First-principles data

## tetragonal BaVO2H in P4/mmm, #123
PBEsol+SOC results
density of states within about 0.2 eV of the Fermi level: 0.397 states/eV per atom
largest spin moment on one atom: 1.672 μB
largest orbital moment on one atom, in size: 0.020 μB

## cubic manganese disilicide in Fm-3m, #225
r²SCAN results
density of states within about 0.2 eV of the Fermi level: 0.452 states/eV per atom
mean Fermi velocity: 6.057 10⁵ m/s
spin polarisation near the Fermi level: -36.91 %
largest spin moment on one atom: 2.143 μB

## orthorhombic Cu5Ni3 in Cmmm, #65
MS-B86bl results
density of states within about 0.2 eV of the Fermi level: 0.891 states/eV per atom

## Mg4CuGa in I422, at 8 GPa
r²SCAN results
density of states within about 0.2 eV of the Fermi level: 0.327 states/eV per atom

## trigonal RuNb3C2N2 in P3m1, #156, at the lattice parameters of TaNb3C2N2
r2SCAN+rVV10 results
density of states within about 0.2 eV of the Fermi level: 0.438 states/eV per atom

## body-centered cubic palladium
WC results
density of states within about 0.2 eV of the Fermi level: 1.253 states/eV per atom
mean Fermi velocity: 4.874 10⁵ m/s

## Sc2Ni3Cu3 in R32
TPSS results
density of states within about 0.2 eV of the Fermi level: 0.591 states/eV per atom

## bcc metallic silver
r²SCAN results
density of states within about 0.2 eV of the Fermi level: 0.272 states/eV per atom
mean Fermi velocity: 14.40 10⁵ m/s